When Mo$_4$NbZr$_3$N$_8$(101) in No. 6 is calculated with r2SCAN, the surface energy γ is 1.97 J/m².
When CaNiScO4 in P21/c is calculated with HSE06, the computed smallest direct gap is 2.83 eV and the crystallographic density D$_x$ is 4.41 g/cc.
We ran r2SCAN on MgMnF6 in R-3 and found that its ΔE for F$_2$ release is 4.29 eV per molecule and its relative mass loss Δm/m$_0$ for the first F$_2$ release step is 9.8 %.
When TiFe$_3$O$_5$F$_3$ in No. 6 is calculated with r²SCAN+U, the V/N is 10.8 Å^3/atom.
When Sc$_2$Mn$_2$Ba$_3$Si$_2$O$_5$ in No. 139 (double counting: following, bands: r2scan, kelvin: 600) is calculated with r²SCAN+DMFT at 600 K, the magnetic-ion contribution to the states at the poorer edge of the DMFT gap (0 if there is no gap or a wide band sets it) is 0.00 %.
When the (001) surface of Pd13S2 in P-1 is calculated with r2SCAN, the surface energy γ is 1.08 J/m².
When CaCeMnFeO₆ in P2₁ is calculated with r2SCAN (remark: the magnetic order is undecided), the magnetic moment is 0.00 Bohr magnetons per atom.
We ran HSE06 on NaInSnO4 in Pmc21 and found that its magnetic moment is 0.00 Bohr magnetons per atom.